Crystal; Case; Theory; Remark; N↑ − N↓ in the atom's Voronoi cell [electrons]
monoclinic HfO2; lanthanum–scandium complex (LaHf–ScHf), charge -1, spin 1/2, about C1 symmetry, nucleus: Hf with 7 O at 2.02 to 2.30 Å, 3.82 Å from the atom with the most spin; DD-PBE0 on HSE06 geometries; this charge is never the stable one; 0.003